DFT results

When Mo-site Cr (Cr_Mo) (site 2 of 4) in VMo7 (space group P4/mmm) (1 out of 28) is calculated with PBEsol, the substitution energy is 0.32 eV.

When Ge-site Mo (Mo_Ge) in rutile GeO2 (space group P42/mnm) (1 out of 8) is calculated with LDA (remark: doubtful: it includes the strain energy of another functional's geometry), the substitution energy is 0.43 eV.